Q: What does r2SCAN give for the (001) facet of Ba1 Ga4 (I4/mmm, tetragonal) (top layer Ba, then Ga and, on the other side, top layer Ga, then 2 Ga)?
A: The mean surface energy γ is 0.97 J m-2 and the average isotropic surface stress (positive = tensile) is 0.3 N/m.

Task: estimate the r2SCAN result for the (01-12) facet of Al4 Cu1 Pd3 (R3, rhombohedral) (top layer Al, then PdAl and Pd and, on the other side, top layer Al, then PdAl and Cu).
Answer: mean surface energy γ 1.77 J m-2 and average isotropic surface stress (positive = tensile) 1.8 N/m

Task: estimate the r2SCAN result for the (001) surface of Hf3Mn2Ga6 (Pmmn) (ending in Ga over Ga and 4 Mn and, on the other side, ending in Hf over 2 Ga and 2 Hf).
Answer: mean surface energy γ 1.63 J m-2 and average isotropic surface stress (positive = tensile) 0.8 N/m

Q: What does r2SCAN give for the (001) facet of Ni2 Sc3 Si4 (Pnma, orthorhombic) (top layer Si (out of NiSi), then Sc, Ni, Sc, Sc, Si, Si, Si, Si, Sc, Sc, Ni, Sc, Si, NiSi, NiSi, Si, Sc, Ni, Sc, Sc, Si, Si, Si, Si, Sc, Sc, Ni, Sc, Si, NiSi and Ni (out of NiSi) and, on the other side, top layer Si, then Ni (out of NiSi) and NiSi)?
A: The mean surface energy γ is 1.88 J m-2 and the average isotropic surface stress (positive = tensile) is -0.4 N/m.

Q: What does r²SCAN+U give for the (01-1) facet of Ba1 Co4 O12 Sr3 (P1, triclinic) (top layer 2 Sr, then 2 O and, on the other side, top layer BaSr, then 2 O)?
A: The mean surface energy γ is 0.67 J m-2 and the average isotropic surface stress (positive = tensile) is 0.9 N/m.

Q: What does r2SCAN give for the (100) surface of Tb4PtGa12 (Im-3m) (ending in PtGa8 over Ga and, on the other side, ending in Ga over Tb4Ga2)?
A: The mean surface energy γ is 1.20 J m-2 and the average isotropic surface stress (positive = tensile) is 1.0 N/m.

Task: estimate the r2SCAN result for the (10-10) facet of Ag1 Gd1 Si1 (P-62m, hexagonal) (top layer Ag1 Gd1 Si1, then Ag and, on the other side, top layer Ag, then Si).
Answer: mean surface energy γ 1.44 J m-2 and average isotropic surface stress (positive = tensile) 0.7 N/m

Q: What does r2SCAN give for the (110) facet of In4 Rh2 Sc5 (Pbam, orthorhombic) (top layer Rh, then Sc and, on the other side, top layer In, then In and In)?
A: The mean surface energy γ is 1.41 J m-2 and the average isotropic surface stress (positive = tensile) is 1.0 N/m.

Q: What does r2SCAN give for the (110) facet of Cu3 La1 Pt2 (Cmmm, orthorhombic) (top layer LaPt, then Cu and, on the other side, top layer Cu, then PtCu)?
A: The mean surface energy γ is 1.56 J m-2 and the average isotropic surface stress (positive = tensile) is 1.4 N/m.

Task: estimate the r2SCAN result for the (110) facet of Sn1 Zr8 (I4/mmm, tetragonal) (top layer Zr2Sn, then 3 Zr and, on the other side, top layer 3 Zr, then 3 Zr).
Answer: mean surface energy γ 1.52 J m-2 and average isotropic surface stress (positive = tensile) 1.7 N/m

Q: What does r2SCAN give for the (001) facet of Ba1 Pt1 Sn2 Zn1 (P4/nmm, tetragonal) (top layer Pt, then 2 Sn and, on the other side, top layer Ba, then Sn)?
A: The mean surface energy γ is 1.00 J m-2 and the average isotropic surface stress (positive = tensile) is 0.1 N/m.

Task: estimate the r2SCAN result for the (100) facet of Al2 Y3 Zn1 (P4/mmm, tetragonal) (top layer 3 Y, then ZnAl2 and, on the other side, top layer ZnAl2, then 3 Y).
Answer: mean surface energy γ 1.47 J m-2 and average isotropic surface stress (positive = tensile) 1.0 N/m

Task: estimate the r2SCAN result for the (001) facet of Ca2 Ga1 O6 Ru1 (P21/c, monoclinic) (top layer Ca2O2, then 2 O and, on the other side, top layer 2 O, then GaRu).
Answer: mean surface energy γ 1.40 J m-2, occupied surface-state energy relative to the VBM 0.40 eV and average isotropic surface stress (positive = tensile) 1.6 N/m

Task: estimate the r2SCAN result for the (20-1) facet of Fe4 Mn8 Y1 (Cm, monoclinic) (top layer 2 Mn, then Mn and, on the other side, top layer YFe2, then 2 Mn, Mn and Mn).
Answer: mean surface energy γ 1.91 J m-2 and average isotropic surface stress (positive = tensile) 1.2 N/m

Q: What does r2SCAN give for the (01-12) surface of Y2Co3Ni (R-3m) (ending in Y over CoNi and, on the other side, ending in 2 Co over Y)?
A: The mean surface energy γ is 1.76 J m-2 and the average isotropic surface stress (positive = tensile) is 1.3 N/m.

Task: estimate the r2SCAN result for the (111) surface of NdFe4Sb12 (Im-3) (ending in NdSb3 (out of NdSb6) over 3 Sb, 3 Fe (out of 4 Fe) and 3 Sb and, on the other side, ending in Fe (out of 4 Fe) over 3 Sb (out of NdSb6) and 3 Sb).
Answer: mean surface energy γ 0.87 J m-2 and average isotropic surface stress (positive = tensile) 0.1 N/m